Simulation summary

With SevenNet-0 (machine-learned potential), we obtain for ordered Zn₂Sn₀.₅Si₀.₅O₄ [I4̄] (in the Zn₄GeSiO₈ lattice) a Hill-averaged shear modulus GH of 22.20 GPa, a VRH Young's modulus of 62.04 GPa, an elastic constant C11 of 109.0 GPa, an elastic constant C12 of 92.59 GPa, an elastic constant C13 of 95.01 GPa and an elastic constant C33 of 134.7 GPa.

With MACE-MPA-0 (machine-learned potential), we obtain for VMnFe₄ intermetallic [P6̄m2] a Hill-averaged shear modulus GH of 74.64 GPa, a VRH Young's modulus of 186.0 GPa, an elastic constant C11 of 241.9 GPa, an elastic constant C12 of 74.60 GPa, an elastic constant C13 of 60.49 GPa and an elastic constant C33 of 226.8 GPa.

With GGA-PBEsol, we obtain for ordered InSb₀.₇₅P₀.₂₅ [P4̄3m] a Hill-averaged shear modulus GH of 22.43 GPa, a VRH Young's modulus of 58.13 GPa, an elastic constant C11 of 67.82 GPa, an elastic constant C12 of 37.19 GPa, an elastic constant C44 of 28.98 GPa and a νH of 0.296.

Calculations on PbAl₂HfO₆ (lead aluminum hafnium oxide) [P4/mmm] with MACE-MPA-0 (machine-learned potential) yield a Hill-averaged shear modulus GH of 102.3 GPa, a VRH Young's modulus of 255.6 GPa, an elastic constant C11 of 286.6 GPa, an elastic constant C12 of 143.2 GPa, an elastic constant C13 of 105.7 GPa and an elastic constant C33 of 254.3 GPa.